With DFT (r2SCAN), we obtain for MgPd₄TiZn₂ (P4/mmm) an unscreened Drude plasma energy of 4.91 eV, a minimum unscreened ħω_p over polarizations of 3.67 eV, a solar absorptance α_s (opaque) of 41 %, a visible light transmission (VLT) through a 10 nm film of 22 %, an energy width ΔE of the hyperbolic window of 0.00 eV and a mean imaginary part of the interband dielectric function from 800 to 2500 nm of 25.
Calculations on Cu₂Mg₈Ru (Immm) with DFT (r2SCAN) yield an unscreened Drude plasma energy of 4.46 eV, a minimum unscreened ħω_p over polarizations of 3.03 eV, a lowest plasmon excitation energy of 12.25 eV, a plasmonic figure of merit −ε′/ε″ at 633 nm of 0.39, a solar absorptance α_s (opaque) of 32 % and a visible light transmission (VLT) through a 10 nm film of 20 %.
Calculations on Cu₄Si₂Sr (I4/mcm) with DFT (r2SCAN) yield an unscreened Drude plasma energy of 5.00 eV, a minimum unscreened ħω_p over polarizations of 4.74 eV, a lowest plasmon excitation energy of 14.53 eV, a solar absorptance α_s (opaque) of 46 %, a visible light transmission (VLT) through a 10 nm film of 38 % and an energy width ΔE of the hyperbolic window of 0.00 eV.
With DFT (r2SCAN), we obtain for CaGe₁₂Pt₄ (Im3̄) an unscreened Drude plasma energy of 3.55 eV, a lowest plasmon excitation energy of 17.26 eV, a plasmonic figure of merit −ε′/ε″ at 633 nm of 0.00, a solar absorptance α_s (opaque) of 37 %, a visible light transmission (VLT) through a 10 nm film of 31 % and a mean imaginary part of the interband dielectric function from 800 to 2500 nm of 56.
With DFT (r2SCAN), we obtain for AuLa₂Zn₅ (Cmcm) an unscreened Drude plasma energy of 3.35 eV, a minimum unscreened ħω_p over polarizations of 2.49 eV, a lowest plasmon excitation energy of 12.41 eV, a plasmonic figure of merit −ε′/ε″ at 633 nm of 0.43, a solar absorptance α_s (opaque) of 34 % and a visible light transmission (VLT) through a 10 nm film of 27 %.
With DFT (r2SCAN), we obtain for Ca₃Pd₈Sb (R3m) an unscreened Drude plasma energy of 2.89 eV, a minimum unscreened ħω_p over polarizations of 2.47 eV, a lowest plasmon excitation energy of 9.10 eV, a plasmonic figure of merit −ε′/ε″ at 633 nm of 0.26, a solar absorptance α_s (opaque) of 42 % and a visible light transmission (VLT) through a 10 nm film of 28 %.
With r²SCAN+rVV10, we obtain for BaCdSb₂ (I4/mmm) an unscreened Drude plasma energy of 3.28 eV, a minimum unscreened ħω_p over polarizations of 0.33 eV, a lowest plasmon excitation energy of 11.62 eV, a solar absorptance α_s (opaque) of 55 %, a visible light transmission (VLT) through a 10 nm film of 47 % and an energy width ΔE of the hyperbolic window of 1.11 eV.
Calculations on Ba₅Ge₆Pd₆ (Im3̄m) with DFT (r2SCAN) yield an unscreened Drude plasma energy of 3.26 eV, a lowest plasmon excitation energy of 11.45 eV, a solar absorptance α_s (opaque) of 57 %, a visible light transmission (VLT) through a 10 nm film of 32 % and a mean imaginary part of the interband dielectric function from 800 to 2500 nm of 8.1.
With DFT (r2SCAN), we obtain for TmPt2Si2 (I4/mmm) an unscreened Drude plasma energy of 5.19 eV, a minimum unscreened ħω_p over polarizations of 4.80 eV, a lowest plasmon excitation energy of 17.02 eV, a plasmonic figure of merit −ε′/ε″ at 633 nm of 0.29, a solar absorptance α_s (opaque) of 41 % and a visible light transmission (VLT) through a 10 nm film of 34 %.
With DFT (r2SCAN), we obtain for SbTaZr (I4/mmm) an unscreened Drude plasma energy of 3.36 eV, a minimum unscreened ħω_p over polarizations of 2.51 eV, a lowest plasmon excitation energy of 18.54 eV, a solar absorptance α_s (opaque) of 46 %, a visible light transmission (VLT) through a 10 nm film of 22 % and an energy width ΔE of the hyperbolic window of 0.00 eV.
Calculations on C₂KNiO₆ (R3̄) with r²SCAN+U yield an unscreened Drude plasma energy of 1.37 eV, a minimum unscreened ħω_p over polarizations of 0.10 eV, a lowest plasmon excitation energy of 0.97 eV, a transparency bandwidth above the plasmon resonance of 0.09 eV, a solar absorptance α_s (opaque) of 88 % and a visible light transmission (VLT) through a 10 nm film of 92 %.
Calculations on AlSiSr₂ (P2₁/m) with DFT (r2SCAN) yield an unscreened Drude plasma energy of 2.06 eV, a minimum unscreened ħω_p over polarizations of 1.34 eV, a lowest plasmon excitation energy of 11.43 eV, a solar absorptance α_s (opaque) of 59 %, a visible light transmission (VLT) through a 10 nm film of 36 % and an energy width ΔE of the hyperbolic window of 0.04 eV.
Calculations on BaIn₆Sr (P6̄m2) with DFT (r2SCAN) yield an unscreened Drude plasma energy of 4.11 eV, a minimum unscreened ħω_p over polarizations of 3.49 eV, a lowest plasmon excitation energy of 10.28 eV, a plasmonic figure of merit −ε′/ε″ at 633 nm of 0.69, a solar absorptance α_s (opaque) of 35 % and a visible light transmission (VLT) through a 10 nm film of 27 %.
With DFT (r2SCAN), we obtain for La₂Ni₄SbSn₃ (P4̄m2) an unscreened Drude plasma energy of 4.00 eV, a minimum unscreened ħω_p over polarizations of 3.10 eV, a lowest plasmon excitation energy of 13.97 eV, a plasmonic figure of merit −ε′/ε″ at 633 nm of 0.05, a solar absorptance α_s (opaque) of 46 % and a visible light transmission (VLT) through a 10 nm film of 36 %.
Calculations on AuMgNi₄ (F4̄3m) with DFT (r2SCAN) yield an unscreened Drude plasma energy of 4.50 eV, a plasmonic figure of merit −ε′/ε″ at 633 nm of 0.42, a solar absorptance α_s (opaque) of 34 %, a visible light transmission (VLT) through a 10 nm film of 26 % and a mean imaginary part of the interband dielectric function from 800 to 2500 nm of 48.
With DFT (r2SCAN), we obtain for Ba₂IrO₄ (I4/mmm) an unscreened Drude plasma energy of 2.49 eV, a minimum unscreened ħω_p over polarizations of 0.26 eV, a lowest plasmon excitation energy of 1.30 eV, a transparency bandwidth above the plasmon resonance of 0.79 eV, a solar absorptance α_s (opaque) of 74 % and a visible light transmission (VLT) through a 10 nm film of 80 %.